Computed values

crystal; symmetry; system; method; remark; result
ScZr₂Al₃; Imma; -; DFT-PBEsol; -; E_f -0.46 eV per atom
LaNiAl; P2₁/c; gallium replacing aluminum (Ga_Al), 1 in 8; optPBE-vdW; -; DOS near EF (about ±0.4 eV) 0.709 states/eV per atom
CuBO₂(110) surface; I4̄2d; 12.2 Å film; HISS; -; calculated energy band gap 3.96 eV
Ba5Au2O8; I4/mmm; -; DFT (LDA); -; "calculated widest band gap in the vicinity of the Fermi level 1.194 eV; calculated energy gap between occupied and unoccupied states 1.194 eV"
SrRh₂As₂; P2₁/c; -; rev-vdW-DF2; doubtful: it includes the strain energy of another functional's geometry; E_f -0.65 eV per atom
RbAg₂FeV₂O₈; P3̄; neutral antisite rubidium on the silver sublattice (Rb_Ag), 42-atom cell; DD-RSH-CAM; not the ground state; "calculated widest band gap in the vicinity of the Fermi level 4.853 eV; calculated energy gap between occupied and unoccupied states 4.853 eV; net spin magnetisation per cell 15 μB; largest single-site spin moment (m_max) 4.383 μB"
Rh3Ni2; I4/mmm; Ag substituting for Rh (next to 4 Ni and 8 Rh), 1 in 15; BEEF-vdW; -; DOS near EF (about ±0.4 eV) 1.717 states/eV per atom
perovskite SrIrO3; Pnma; (100) surface, 5.6 Å film; DFT-PBEsol; -; surface formation energy 1.08 J/m2
wurtzite boron nitride; -; chlorine replacing nitrogen (Cl_N), 2.78% Cl; SCAN+rVV10; doubtful: the cell's symmetry or starting geometry may have kept it from a lower structure; "net spin magnetisation per cell 1.916 μB; largest single-site spin moment (m_max) 0.190 μB"
Ge₄Si₅C₃; P3m1; -; DFT-PBEsol; -; DOS near EF (about ±0.4 eV) 0.201 states/eV per atom
Mg₂La₃In₄(110) surface; C2/m; 9.0 Å film; DFT (LDA); -; DOS near EF (about ±0.2 eV) 0.751 states/eV per atom
yttrium fluoroselenide(112̄0) surface; P6₃/mmc; 9.9 Å film; HISS; -; EA 3.88 eV
HfSiO4; I41/amd; W substituting for Si, 1 in 8; DFT-r2SCAN; -; net spin magnetisation per cell 2 μB
PbSnS₂; -; (101̄0)-oriented film, about 8 Å thick ({211} on the underlying cubic axes); DFT-PBEsol; -; ionization potential (IP) 4.43 eV
BaGaAlTe₄(100) surface; P4/nbm; 16.8 Å film; DFT-HSE06; -; "average nearest-neighbor distance 2.764 Å; distance between the top and bottom atomic planes of the slab 15.83 Å; shortest interatomic distance 2.620 Å"
ScSb3Se4Te2; -; Ge substituting for Sb (site 3 of 3) in a sheet, 1 in 6; DFT-r2SCAN; -; "calculated widest band gap in the vicinity of the Fermi level 1.057 eV; calculated energy gap between occupied and unoccupied states 0.000 eV"
ordered CdS₀.₆Se₀.₄; Immm; bismuth replacing sulfur (Bi_S) (site 1 of 2), 1 in 9; r2SCAN+SOC; doubtful: it includes the strain energy of another functional's geometry; substitutional energy 2.94 eV
Cs2NbBr2I4; C2/m; -; PET-OMat-S (machine-learned potential); -; mean atomic volume 44.9 Å³ per atom
Co₂NiAl(112̄0) surface; R3m; 5.1 Å film; DFT-r2SCAN; -; "DOS near EF (about ±0.2 eV) 0.772 states/eV per atom; spin polarisation of the electronic states near the Fermi level -48.35 %; largest single-site spin moment (m_max) 2.112 μB"
TaNb₂AlB₈; P6/mmm; tungsten replacing tantalum (W_Ta), 1 in 4; AM05; -; DOS near EF (about ±0.4 eV) 0.260 states/eV per atom
NiSnSb; Pmn21; -; vdW-DF; -; DOS near EF (about ±0.4 eV) 0.383 states/eV per atom
Hf₃Fe₂Cu; P4/mmm; neutral antisite copper on the iron sublattice (Cu_Fe), 24-atom cell; DFT-r2SCAN; doubtful: the cells may be in different spin or electronic states, so their differences needn't come from the stated change; DOS near EF (about ±0.4 eV) 0.680 states/eV per atom
ScAgF4; P21/c; -; DFT-HSE06; -; calculated minimum vertical band gap 4.353 eV
Li₂SrAsH; Cmcm; -; DD-RSH-CAM; -; "calculated widest band gap in the vicinity of the Fermi level 2.094 eV; calculated energy gap between occupied and unoccupied states 2.094 eV"
Sc₃Hf₉Al₂₂Ga₂; P1; far pair; DFT-PBEsol; doubtful: the reference from which the result counts may be unsound; pair interaction energy E_int (negative values indicate attraction) -0.071 eV
TiFe₃Al₂; P4/mmm; -; DFT-r2SCAN; doubtful: it includes the strain energy of another functional's geometry; E_f -0.21 eV per atom
Ag₇Zn₂Ga₂(010) surface; Imm2; 11.7 Å film; DFT-r2SCAN; -; "average nearest-neighbor distance 2.674 Å; distance between the top and bottom atomic planes of the slab 10.40 Å; shortest interatomic distance 2.642 Å"
Mg₁₄YMn; P6̄m2; neutral missing magnesium atom (v_Mg) (next to 10 Mg and 2 Y), 32-atom cell, from the pure elements; MACE-MPA-0 (machine-learned potential); -; ΔEf 0.57 eV
rinneite K₃NaFeCl₆; -; strontium replacing potassium (Sr_K), 1 in 12; DFT-PBEsol; -; "net spin magnetisation per cell 15 μB; largest single-site spin moment (m_max) 3.353 μB"
CdHg5Se2Te4; Cm; neutral Se vacancy (next to 4 Hg), 36-atom cell; rMS-RPBEl; -; calculated energy gap between occupied and unoccupied states 0.040 eV
Zr₄PdAg; P4/mmm; neutral missing zirconium atom (v_Zr) (13-fold site), 24-atom cell; r2SCAN+D3(BJ); -; DOS near EF (about ±0.4 eV) 0.736 states/eV per atom
Pd3In; Pm-3m; Cr substituting for In, 1 in 8; HSE03; doubtful; net spin magnetisation per cell 3.133 μB